Simulation summary

Q: What does r²SCAN give for RhGe (Pnma)?
A: The net magnetic moment is 0.00 μB/atom.